## single gas-phase pair of neutral Kr and Zr atoms, ΔE = E_pair − ΣE_atom, lowest electronic state identified
scalar-relativistic PBE0 results
remark: not checked against measurements
energy relative to the separated atoms at R = 0.3 Å: 9080.7 eV
energy relative to the separated atoms at R = 0.35 Å: 6067.7 eV
energy relative to the separated atoms at R = 0.4 Å: 4227.5 eV
energy relative to the separated atoms at R = 0.45 Å: 3080.1 eV
energy relative to the separated atoms at R = 0.5 Å: 2244.8 eV
energy relative to the separated atoms at R = 0.6 Å: 1204.7 eV

## SiCl4 adsorbed on low-cristobalite SiO2(101) with a surface Cl density of 4.9 nm⁻², molecular adsorption, coverage 0.61 nm⁻²
RPA+rSE@PBEsol//r2SCAN+rVV10 results
remark: not checked against measurements
electronic adsorption energy ΔE_ads, exothermic negative: -0.33 eV

## TaSi2 [P6222, No. 180], Pt dissolved, chemical potentials bounded by the elemental phases or spontaneous vacancy formation, competing compounds not considered
r²SCAN results
remark: this method missed its lab check; this route is in doubt
equilibrium E_a for Ta-vacancy-assisted diffusion from the ground-state site, Ta-rich: 11.12 eV
activation energy for Ta-vacancy-mediated diffusion at equilibrium under Si-rich conditions, referenced to the most stable site: 7.68 eV

## formation of the neutral complex [Sn(SO4)(H2O)3] from [Sn(H2O)5]²⁺ and SO4²⁻ with release of 2 H2O in aqueous solution, ligand, in any protonation state: sulfate
DLPNO-CCSD(T)/CBS//B3LYP-D4 plus ωB97M-V/SMD solvation with no outer waters results
remark: the same calculation in ωB97M-V/SMD missed its lab check; the method's mean absolute error on like measurements is 9.5 log units
log K for binding at 25 °C: 16.7

## gaseous MnMe(CO), name: carbonyl(methyl)manganese
ωB97X-D3(BJ) results
remark: a structure keeps a stray imaginary mode
zero-point energy: 1.102 eV
maximum harmonic wavenumber ν̃_max: 3099 cm^-1

## Sr2TiO4 in the Ruddlesden-Popper structure with lanthanum on strontium sites and scandium on titanium sites (2 La and 2 Sc in 4 formula units), lowest arrangement found, stress-free, space group Pc
r2SCAN+rVV10 results
remark: not checked against measurements
⟨Sc–X⟩ bond length: 2.070 Å
smallest nearest-neighbor distance around Sc: 2.032 Å
effective number of neighbours coordinating scandium: 5.9
maximum displacement d_max of Sc from its ideal site: 0.04 Å
maximum displacement d_max of O from its ideal site: 0.33 Å

## Al at the position of one Hf atom in amorphous HfO2 between Ru(0001) electrodes, within the amorphous HfO2 layer, d = 8.5 Å from the electrode's outermost plane, interface 1, 7 O neighbours, 10.5×10¹³ cm^-2
r²SCAN results
remark: one site in one model; the defect moves or rebonds away from this site
defect charge state with E_F aligned to the electrode Fermi level: -1 e
Bader electron transfer from the defect to the electrode: -0.38
Bader effective charge of the Al atom (negative = electrons gained): 2.58 e
nearest-neighbour distance of the Al atom (Al–O): 1.84 Å

## Si(100)-(2×1), with one F on each dimer atom, surface Si atom (bonded to F and 3 Si, and to N of the adsorbate; 1.3 Å below the adsorbate-free surface's top heavy atom) beside intact adsorbed HNMe2, coverage 0.85 per nm²
r2SCAN on r2SCAN+rVV10 geometries results
Bader effective charge of silicon in the ground state: 1.34 e
QTAIM charge of Si in the presence of the core hole, including the hole's charge: 0.20 e

## vacuum-separated HfO2 (201) slab containing 7 cation planes and constructed from the antipolar orthorhombic structure (space group Pbca), indices in the a, b, c = 10.0, 5.2, 5.0 Å setting, adsorbate-free
r2SCAN+rVV10 results
remark: not checked against measurements
layer-averaged cation Bader charge (cation layer 1 from the surface, mean of top and bottom): 2.58 e
layer-averaged cation Bader charge (cation layer 2 from the surface, mean of top and bottom): 2.65 e
layer-averaged cation Bader charge (cation layer 3 from the surface, mean of top and bottom): 2.66 e
layer-averaged cation Bader charge (cation layer 4 from the surface, mean of top and bottom): 2.66 e

## reaction Ti(N(CH3)2)Cl* → TiCl* + N(CH3)2* on Si-terminated C49-TiSi2(021) (axes a < c < b)
optB88-vdW//rev-vdW-DF2 results
remark: the same calculation in rev-vdW-DF2 missed its lab check
E_TS − E_IS, with the adsorbed reactant as initial state: 0.27 eV

## pristine InP(110), reaction P2(g) → P2* (adsorption of a growth species), lateral cell size 1.47 nm²
HSE06-D3(BJ)//r2SCAN+rVV10 results
remark: its k-points omit Γ, so the gap may be too wide
calculated gap of the thin slab with its surface states (before adsorption): 2.37 eV
highest occupied level of the slab (before adsorption, relative to vacuum): -5.83 eV
lowest unoccupied level of the slab (before adsorption, relative to vacuum): -3.46 eV
calculated gap of the thin slab with its surface states (with the molecule adsorbed): 2.07 eV
highest occupied level of the slab (with the molecule adsorbed, relative to vacuum): -5.88 eV
lowest unoccupied level of the slab (with the molecule adsorbed, relative to vacuum): -3.81 eV

## single manganese atom on the (110) face of molybdenum
GGA-PBEsol results
remark: the same calculation in r2SCAN+rVV10 missed its lab check on metal adatoms
adsorption energy relative to the free atom (negative = bound): -3.694 eV

## gaseous RhCl2Br⁺, quartet, cation of: bromodichlororhodium
ωB97X-D3(BJ) results
remark: a ground state's spin is unsure
Rh–Cl interatomic distance (central atom to ligand): 2.128 Å
Rh–Br separation: 2.230 Å
θ(Br–Rh–Cl): 104 °
θ(Cl–Rh–Cl): 153 °

## gas-phase F-loss channel [RuOF3]⁺ → [RuOF2]⁺ + F
ωB97M-V//ωB97X-D3(BJ) results
remark: not checked against measurements; a ground state's spin is unsure
E_diss at 0 K: 2.65 eV

## Ti adatom on free-standing 1L 1H-MoSe2 with a MoSe6 nanopore (one Mo and all six Se bonded to it absent)
RPBE on r2SCAN+rVV10 geometries results
remark: the same calculation in r2SCAN+rVV10 missed its lab check; may not be converged; the empty opening is metastable
ΔE_TS for atom permeation, referenced to the gas-phase atom: -6.46 eV
transition-state energy for passing through the sheet, relative to an adatom on the pristine sheet: -4.86 eV

## monoclinic ZrO2, substitutional As on the O site, charge +2, spin 1/2, on the O site with 3 Zr at a mean 2.09 Å, about C1 symmetry, nucleus: O with 3 Zr at 2.10 to 2.23 Å and 1 As at 2.28 Å, 2.28 Å from the atom with the most spin
DD-PBE0 on HSE06 geometries results
remark: this charge is never the stable one
isotropic ¹⁷O HFCC: -20.0 MHz
anisotropic ¹⁷O hyperfine coupling constant b (A∥ = a + 2b): -9.12 MHz
net spin within the atom's Voronoi cell: 0.058 electrons

## B-doped Si3Ge (P-4m2, 1.5×10²¹ cm⁻³, 4.17% of Si sites substituted), ordered alloy, periodic array of neutral dopants, site beside 4 Si, at the undoped r2SCAN lattice, site symmetry -42m, no spin-orbit coupling
LAK on r2SCAN geometries results
remark: the same calculation in HSE06 missed its lab check; another form is close in energy, and other methods may prefer it
m_opt (pristine host, rigid-band model, equal hole density): 0.389 m₀
unscreened plasma frequency ħω_p (rigid-band model of the undoped host, same hole density): 2.31 eV

## atomistic model 2 of SiO2 on the (110) surface of silicon, Si dangling bond (backed by three Si, a centre of the Pb family) (charge -1; 1.8 Å into the Si from the interface; nearest its centre are Si at 0.0 Å, Si at 2.3 Å and Si at 2.3 Å) in a stack
PBEsol on HSE06 geometries results
remark: atoms' shifts narrowly missed their lab check; one small model of the interface
initial-state O 1s BE with the defect minus that without it, for one atom 3.9 Å from the defect center: -0.37 eV

## CoSi [P213, No. 198], free-standing (100) nanofilm (thickness 2.41 nm), 44-atomic-layer slab, Co/Si termination on both sides, each cleaved 0.87 Å above the next Co/Si layer, in-plane current along the less conductive <100> direction at 300 K
RPBE on rescaled r2SCAN geometries results
remark: not checked against measurements; functionals differ widely on its moments
G_ball/W: 4.87 G₀/nm
ballistic conductance per unit cross-sectional area: 0.154 ×10¹⁵ S/m²
area-normalized ballistic conductance relative to bulk: 2.04
conductivity normalised by its bulk value at the same constant τ: 1.70
percentage of ballistic conductance carried by majority-spin electrons: 59 %

## amorphous multicomponent oxide with In, Ga and Zn cations in a mole ratio of 1:3:2, O atom (neighbours Ga at 1.81 Å (which has 4 O), Ga at 1.82 Å (3 O), In at 2.20 Å (6 O); 2.49 Å from the defect) at an O vacancy (charge +1; the missing O was bonded to 1 In and 2 Ga; nearest metals Ga at 1.8 Å, Ga at 1.9 Å, In at 2.7 Å, Zn at 3.4 Å and In at 3.5 Å)
LAK on r2SCAN geometries results
remark: a learned potential made the glass; this form is never the stable one in HSE06
l = 0 component of the spin population in the atom's PAW augmentation sphere: 0.005 electrons
p-projected spin density integrated over the atomic PAW sphere: 0.058 electrons

## the gas-phase dissociative electron attachment e⁻ + C4H2 → CHCC + CH⁻, parent molecule: butadiyne
PBE0-D3(BJ)//ωB97X-D3(BJ) results
remark: not checked against measurements
0 K thermochemical threshold energy: 7.46 eV

## B3 AlP, interstitial O atom
HSE results
d_min(O–P), q = 0: 1.61 Å
d_min(O–Al), q = -2: 1.96 Å

## the gas-phase dissociative electron attachment e⁻ + Ru(CNMe) → Ru⁻ + CNMe, CNMe: methyl isocyanide
B2GP-PLYP-D3(BJ)//ωB97X-D3(BJ) results
remark: not checked against measurements; an atom's spin-orbit lowering may be too small
0 K thermochemical threshold energy: 1.13 eV

## HF2⁻ attack with Si–N bond breaking at the Si(OH)2-NH site of a Si(OH)2NH(SiH2NH)3 ring cluster representing silicon nitride in aqueous medium, plus 3 explicit H2O, etchant conc. 1 M, proceeding associatively
ωB97M-V/C-PCM//B3LYP-D4 results
remark: this method missed its lab check
G(reactant complex) − G(separated reactants) at 25 °C: 16.6 kJ/mol
first transition-state free energy referenced to the reactants at infinite separation (silicon–fluorine bond formation, 25 °C): 42.5 kJ/mol
relative Gibbs energy of intermediate 1 (adduct, 25 °C, separated reactants = 0): 31.9 kJ/mol
Gibbs free energy of TS2 (2 H transfers) relative to the separated reactants at 25 °C: 47.5 kJ/mol
second-intermediate free energy referenced to the free reactants (adduct, 25 °C): 23.7 kJ/mol
free energy of adduct intermediate IM3 with respect to the isolated reactants at 25 °C: 26.6 kJ/mol

## aqueous cleavage of the Ti-N bond of Ti(NH2)3-NHTi(NH2)3 (a cluster model of a nitrogen-rich nitride of Ti) by HF with H3O⁺, 1 M pre-complexed etchant, +3 explicit H2O, new metal-ligand bond forms first
LC-ωPBE-D3(BJ)/SMD//B3LYP-D4 results
remark: this method missed its lab check; the vibrations don't confirm a saddle; includes the metal's uptake of water; the metal may hold too few waters; forms with a further bridge, which can be much lower, were left out
ΔG(separated reactants → Ti-N cleavage TS3) at 25 °C: -478.8 kJ/mol

## gaseous HfCp2H⁻, triplet, anion of: bis(cyclopentadienyl)hydridohafnium
r2SCAN-D4//ωB97X-D3(BJ) results
remark: a ground state's spin is unsure; more diffuse functions might bind the anion more
E(singlet) − E(triplet): 0.14 eV

## an extra Mo atom in amorphous Ga2O3, mean over cells' lowest sites
HSE06 on r2SCAN geometries results
remark: not checked against measurements; a learned potential made the glass; an electronic state is unsure
transition level ε(3+/4+) measured from the VBM: 2.03 eV

## gas-phase dissociative electron attachment e⁻ + GaCl2(NEt2) → GaCl(NEt2)⁻ + Cl
B2GP-PLYP-D3(BJ)//ωB97X-D3(BJ) results
remark: not checked against measurements
0 K thermochemical threshold energy: 2.04 eV

## CaZn5 [P6/mmm, No. 191], (10-10)-oriented single crystal, current direction [0001], completely diffuse boundary scattering at the surfaces
r2SCAN + a Boltzmann size-effect model results
remark: not checked against measurements; its bulk resistivity comes from a calculation that missed its lab check
resistivity of a 5 nm wide square wire at 295 K: 21.1 μΩ-cm
resistivity of a 10 nm wide square wire at 295 K: 15.3 μΩ-cm
resistivity of a 20 nm wide square wire at 295 K: 12.2 μΩ-cm

## ZnO [P63mc, No. 186], substitutional S on the O site at the (10-10) IDB*, net charge 0 e
PBEsol on r2SCAN geometries results
remark: not checked against measurements
segregation energy at the site closest to the fault plane (negative = bound): 0.060 eV
segregation energy at the lowest-energy site near the fault (negative = bound): -0.006 eV

## Pbcn GeO2 (001) slab model (α-PbO2 prototype, 4 cation layers, no substrate), indices in the a, b, c = 4.3, 5.3, 4.8 Å setting, adsorbate-free
r2SCAN+rVV10 results
remark: not checked against measurements; it may have no barrier to the lower form; only metastable
surface energy σ (mean of both faces): 1.99 J/m2
energy difference ΔE relative to the bulk tetragonal rutile (P42/mnm) phase: 810.7 meV per cation
ΔE above the lowest-energy configuration found for the same film: 53 meV per cation
absolute value of the vacuum-level discontinuity across the film: 0.00 eV

## LiAg2Al [Fm-3m, No. 225], r2SCAN lattice parameters and atomic positions
r2SCAN + Boltzmann transport with a constant relaxation time results
remark: this method missed its lab check on Hall coefficients for a constant mean free path
ordinary Hall coefficient for ω_cτ ≪ 1 at 295 K (R_H < 0 for electrons): 0.456 ×10⁻¹⁰ m³/C